At the DFT-r2SCAN level, GaFeThH2 (P63/mmc, #194) shows an E_form of -0.4 eV atom⁻¹.